With LDA on r2SCAN+rVV10 geometries, we obtain for a slab model of the orthorhombic Pca21 Hf$_{0.5}$Zr$_{0.5}$O$_2$ (111) surface (free-standing, 6 cation layers) (polar axis c, Hf and Zr in alternate planes, with 1 × (OH⁻ added on the positive face and H⁺ added on the negative face), doped with 2 La for Hf and 1 O vacancy per 45 Å² cell, dopants in the middle layers) (remark: not checked against measurements; the doped film is only metastable) an energy to incorporate lanthanum from hexagonal La$_2$O$_3$ while expelling monoclinic HfO$_2$ of 0.147 eV per La.